Simulation summary

## single Ir adatom at a B-type step on Ir(111) with 50% Ta in the edge row, at every other site
r2SCAN+rVV10 results
remark: this method missed its lab check on barriers; the program warned about an electronic state; the added element's arrangement is assumed
barrier for descending the step by exchange, from its upper edge: 0.438 eV
Ehrlich-Schwoebel barrier by exchange (descent saddle less terrace saddle): -0.592 eV